Calculated properties

Within DFT-HSE06, monoclinic GaAlIn₂SbAs₃ (Cm, #8) is found to have a wavenumber of the lowest-lying optical phonon at the Brillouin zone centre (negative if imaginary) of 64.59 cm⁻¹.

monoclinic Rb₃BAs₂ (C2/c, #15) (at 1.5 GPa) was studied in DFT-r2SCAN, where its wavenumber of the lowest-lying optical phonon at the Brillouin zone centre (negative if imaginary) equals 47.12 cm⁻¹.

orthorhombic Al₂Ti (Cmmm, #65) (-3% biaxial strain in the (100) plane) was studied in DFT-HSE06, where its wavenumber of the lowest-lying optical phonon at the Brillouin zone centre (negative if imaginary) equals 220.8 cm⁻¹.

Within DFT-PBEsol, tetragonal MgSO₄ (magnesium sulphate) (I4₁/amd, #141) is found to have a wavenumber of the lowest-lying optical phonon at the Brillouin zone centre (negative if imaginary) of 99.04 cm⁻¹, an orientation-averaged phonon thermal conductivity at 300 K of 3.547 W m⁻¹ K⁻¹, a phonon thermal conductivity perpendicular to the c-axis at 300 K of 3.390 W m⁻¹ K⁻¹, a c-axis lattice thermal conductivity at 300 K of 3.862 W m⁻¹ K⁻¹ and a lattice thermal conductivity (κxx + κyy + κzz)/3 at 300 K with one isotope per element of 3.573 W m⁻¹ K⁻¹.